Calculated properties

[r²SCAN] In3 Ni1 Pt2 Sc3 [P-62m]: magnitude of the Ni quadrupole coupling constant = 13.1 MHz, position of the highest-frequency peak in the nickel NQR spectrum = 6.57 MHz, electric field gradient (EFG) Vzz at indium nuclei = 6.05 ×10²¹ V/m², (Vxx − Vyy)/Vzz at the In site = 0.13, magnitude of the In quadrupole coupling constant = 113 MHz, position of the highest-frequency peak in the indium NQR spectrum = 18.8 MHz
[r²SCAN] In1 Nb1 O4 [Pnc2]: magnitude of the Nb quadrupole coupling constant = 82.2 MHz, position of the highest-frequency peak in the niobium NQR spectrum = 12.8 MHz
[r²SCAN] Ge1 Pt3 Sr1 [P4/nmm]: magnitude of the Ge quadrupole coupling constant = 36.2 MHz, position of the highest-frequency peak in the germanium NQR spectrum = 6.03 MHz
[r²SCAN] Cu1 Sc1 Se3 Sn1 [P21/m]: magnitude of the Sc quadrupole coupling constant = 5.26 MHz, position of the highest-frequency peak in the scandium NQR spectrum = 1.02 MHz, electric field gradient (EFG) Vzz at tin nuclei = -4.65 ×10²¹ V/m², (Vxx − Vyy)/Vzz at the Sn site = 0.46
[r2SCAN+U] Cl8 K1 Np1 Zn2 [R-3]: magnitude of the Zn quadrupole coupling constant = 14.5 MHz, position of the highest-frequency peak in the zinc NQR spectrum = 4.35 MHz
[r²SCAN] Ag7 Mg1 Sb2 Zn2 [Cmmm]: magnitude of the Zn quadrupole coupling constant = 1.30 MHz, position of the highest-frequency peak in the zinc NQR spectrum = 0.352 MHz, electric field gradient (EFG) Vzz at antimony nuclei = -4.08 ×10²¹ V/m², (Vxx − Vyy)/Vzz at the Sb site = 0.28, magnitude of the Sb quadrupole coupling constant = 53.6 MHz, position of the highest-frequency peak in the antimony NQR spectrum = 15.8 MHz
[r²SCAN] Al1 V1 [Cmmm]: magnitude of the Al quadrupole coupling constant = 8.89 MHz, position of the highest-frequency peak in the aluminum NQR spectrum = 2.59 MHz
[r2SCAN+U+rVV10] Cl5 In2 Li1 V1 [Cmc21]: magnitude of the V quadrupole coupling constant = 0.886 MHz, position of the highest-frequency peak in the vanadium NQR spectrum = 0.190 MHz
[r²SCAN] Cl6 Na2 Ru1 [P21/c]: magnitude of the Ru quadrupole coupling constant = 226 MHz, position of the highest-frequency peak in the ruthenium NQR spectrum = 67.4 MHz
[r²SCAN] Bi2 Ge1 O5 [Cm]: magnitude of the Ge quadrupole coupling constant = 34.1 MHz, position of the highest-frequency peak in the germanium NQR spectrum = 5.61 MHz
[r²SCAN] Ca2 Na1 O6 Os1 [P21/c]: magnitude of the Ca quadrupole coupling constant = 2.59 MHz, position of the highest-frequency peak in the calcium NQR spectrum = 0.504 MHz
[r²SCAN] CaPtGe2Si [I4mm]: magnitude of the Ge quadrupole coupling constant = 45.8 MHz, position of the highest-frequency peak in the germanium NQR spectrum = 7.44 MHz, electric field gradient (EFG) Vzz at silicon nuclei = -4.21 ×10²¹ V/m², (Vxx − Vyy)/Vzz at the Si site = 0.00